Task: estimate the mBJ result for S replacing Cl (S_{Cl}) in Cl4Li2Zn (#141) (1 of 16 replaced) (remark: doubtful).
Answer: net spin moment of the cell 1 μB and largest spin moment on one atom 0.605 μB

Q: What does LDA give for Sn replacing P (Sn_{P}) in HgNa4P2 (#166) (1 of 8 replaced) (remark: doubtful: the moment doesn't fit the electron count, so bands are partly filled on this k-mesh)?
A: The net spin moment of the cell is 0.753 μB and the largest spin moment on one atom is 0.394 μB.

Q: What does PBEsol give for Hg substituting for In in MgInAlO4 (Imma) (1 in 4) (remark: doubtful: the moment doesn't fit the electron count, so bands are partly filled on this k-mesh)?
A: The net spin moment of the cell is 0.875 μB and the largest spin moment on one atom is 0.157 μB.

Task: estimate the PBE result for a neutral O vacancy defect (Vac_{O}) (next to 1 W) in ordered W0.5Mo0.5O3 (#99) (32-atom supercell) (remark: doubtful).
Answer: net spin moment of the cell 0.439 μB and largest spin moment on one atom 0.060 μB

Q: What does PBE+D3(BJ) give for Ge substituting for P (8-fold site) in K8LiAlP4 (C2/m) (25% Ge)?
A: The net spin moment of the cell is 1.027 μB and the largest spin moment on one atom is 0.926 μB.

Task: estimate the PBEsol result for Sn replacing Sb (Sn_{Sb}) in ordered AlP0.5Sb0.5 (#115) (1 of 8 replaced) (remark: doubtful).
Answer: net spin moment of the cell 0.000 μB and largest spin moment on one atom 0.000 μB

Q: What does PBE give for a neutral Ge vacancy (site 5 of 5) in Sn2Ge5Si5 (P3m1) (36-atom cell) (remark: doubtful: the moment doesn't fit the electron count, so bands are partly filled on this k-mesh)?
A: The net spin moment of the cell is 0.667 μB and the largest spin moment on one atom is 0.056 μB.

Q: What does PBEsol give for a neutral Si vacancy defect (Vac_{Si}) in GeN2OSi (#8) (30-atom supercell)?
A: The net spin moment of the cell is 4 μB and the largest spin moment on one atom is 0.879 μB.

Task: estimate the LDA result for Sb replacing Te (Sb_{Te}) (site 3 of 4) in ordered MoS0.25Se0.75Te (#156) (1 of 12 replaced) (remark: doubtful).
Answer: net spin moment of the cell 0.000 μB and largest spin moment on one atom 0.000 μB

Task: estimate the r2SCAN result for Pb replacing Ga (Pb_{Ga}) in ordered Al0.5Ga0.5N (#156) (1 of 9 replaced).
Answer: net spin moment of the cell 0.999 μB and largest spin moment on one atom 0.205 μB

Task: estimate the LDA result for Te replacing As (Te_{As}) (site 4 of 5) in AlAs5Ga5P (#156) (x_Te = 20%) (remark: doubtful).
Answer: net spin moment of the cell 0.135 μB and largest spin moment on one atom 0.016 μB

Task: estimate the PBEsol result for Zn replacing Al (Zn_{Al}) in beta-AlGaO3 (#12) (x_Zn = 16.7%).
Answer: net spin moment of the cell 1 μB and largest spin moment on one atom 0.202 μB

Q: What does LDA give for a neutral Sn vacancy defect (Vac_{Sn}) in Cl6Cs2Sn (#225) (36-atom supercell)?
A: The net spin moment of the cell is 4.002 μB.

Q: What does PBE give for Sb substituting for S in Mg3SSe2 (P3m1) (1 in 4)?
A: The net spin moment of the cell is 0.997 μB and the largest spin moment on one atom is 0.269 μB.

Task: estimate the r2SCAN result for S replacing Br (S_{Br}) in AuBr (#70) (25% S-doped, under +2% (110) epitaxial strain).
Answer: net spin moment of the cell 1 μB and largest spin moment on one atom 0.415 μB

Task: estimate the PBE result for Cl replacing O (Cl_{O}) in CaC2-type BaO2 (x_Cl = 25%).
Answer: net spin moment of the cell 1 μB and largest spin moment on one atom 0.521 μB

Q: What does PBEsol give for Zr replacing Y (Zr_{Y}) in M-O4TaY (#15) (1 of 4 replaced) (remark: doubtful: the moment doesn't fit the electron count, so bands are partly filled on this k-mesh)?
A: The net spin moment of the cell is 0.699 μB and the largest spin moment on one atom is 0.248 μB.

Q: What does r²SCAN+rVV10 give for Hg replacing Al (Hg_{Al}) (site 3 of 5) in ordered Sc0.125Al0.875N (#8) (x_Hg = 7.14%)?
A: The net spin moment of the cell is 1 μB and the largest spin moment on one atom is 0.209 μB.

Q: What does PBEsol give for a neutral Si vacancy in β-Si3N4 (P63/m) (28-atom cell) (remark: doubtful: the moment doesn't fit the electron count, so bands are partly filled on this k-mesh)?
A: The net spin moment of the cell is 3.812 μB and the largest spin moment on one atom is 0.610 μB.

Task: estimate the PBEsol result for a neutral Zr vacancy defect (Vac_{Zr}) (site 2 of 2) in ordered Hf0.25Zr0.75O2 (#38) (24-atom supercell) (remark: doubtful).
Answer: net spin moment of the cell 4 μB

Q: What does TPSS give for Bi replacing Se (Bi_{Se}) in HgMg2S2Se (#156) (1 of 4 replaced) (remark: doubtful: the moment doesn't fit the electron count, so bands are partly filled on this k-mesh)?
A: The net spin moment of the cell is 0.556 μB and the largest spin moment on one atom is 0.177 μB.

Q: What does LDA give for Cd substituting for Bi (site 2 of 2) in MgBi2TiS6 (R3) (1 in 6) (remark: doubtful)?
A: The net spin moment of the cell is 0.000 μB and the largest spin moment on one atom is 0.000 μB.

Task: estimate the WC result for a neutral Cu interstitial defect (Cu_{i}) in 6H-CSi (48-atom supercell) (remark: doubtful).
Answer: net spin moment of the cell 0.225 μB and largest spin moment on one atom 0.011 μB

Task: estimate the LDA result for As replacing Si (As_{Si}) (site 2 of 2) in Ge5Si (#156) (1 of 6 replaced) (remark: doubtful).
Answer: net spin moment of the cell 0.000 μB and largest spin moment on one atom 0.000 μB

Task: estimate the PBEsol result for a neutral B vacancy defect (Vac_{B}) (next to 3 N) in B6N5P (#157) (36-atom supercell) (remark: doubtful: the moment doesn't fit the electron count, so bands are partly filled on this k-mesh).
Answer: net spin moment of the cell 0.778 μB and largest spin moment on one atom 0.135 μB

Q: What does PBEsol give for Mg replacing In (Mg_{In}) (4-fold site) in In2S3 (#9) (x_Mg = 12.5%)?
A: The net spin moment of the cell is 0.999 μB and the largest spin moment on one atom is 0.330 μB.

Task: estimate the PBE result for Bi replacing Hf (Bi_{Hf}) in C2HfSi (#160) (ε_biaxial = +2.25%, strain plane (0001) in the ordered-cell basis, doping level 1/7) (remark: doubtful: the moment doesn't fit the electron count, so bands are partly filled on this k-mesh).
Answer: net spin moment of the cell 0.553 μB and largest spin moment on one atom 0.038 μB

Q: What does PBEsol give for a neutral H interstitial defect (H_{i}) in CsF3Hg (#123) (+2% biaxial strain in the (001) plane, 30-atom supercell)?
A: The net spin moment of the cell is 1 μB and the largest spin moment on one atom is 0.340 μB.

Task: estimate the PBE result for a neutral Si vacancy defect (Vac_{Si}) in low quartz (O2Si) (27-atom supercell).
Answer: net spin moment of the cell 4 μB and largest spin moment on one atom 0.752 μB

Q: What does r2SCAN give for Fe substituting for Co (site 2 of 3) in Li4Co3OF8 (Cm) (1 in 9)?
A: The net spin moment of the cell is 28 μB and the largest spin moment on one atom is 3.532 μB.

Task: estimate the LDA result for P replacing S (P_{S}) in hexagonal GaS (1 of 16 replaced) (remark: doubtful: the moment doesn't fit the electron count, so bands are partly filled on this k-mesh).
Answer: net spin moment of the cell 0.615 μB and largest spin moment on one atom 0.079 μB

Task: estimate the PBEsol result for a neutral Cs vacancy defect (Vac_{Cs}) in rock salt ClCs (32-atom supercell).
Answer: net spin moment of the cell 0.972 μB and largest spin moment on one atom 0.051 μB